Computed values

ordered In0.5Al0.25Ga0.25P0.5Sb0.5 [#8], ε_biax = -2.4% in the (010) plane, all other strains zero by TPSSh => calculated band gap 1.25 eV
InO$_3$Sc [Imma, #74], in the YScO$_3$ lattice by HSE06 => calculated band gap 2.63 eV
HfN$_4$Nb$_3$ [I4/mmm, #139] by HSE06 => calculated band gap 0.00 eV
Ba$_3$O$_7$Sr$_4$ [Immm, #71] by optB86b-vdW => calculated band gap 2.45 eV